Mg3Cu2 (space group R-3) / r2SCAN / Im ε_inter at ħω = 0.5 eV 190 / Im ε_inter at ħω = 0.75 eV 89 / Im ε_inter at ħω = 1 eV 58 / Im ε_inter at ħω = 1.25 eV 36 / Im ε_inter at ħω = 1.5 eV 21 / Im ε_inter at ħω = 2 eV 8.6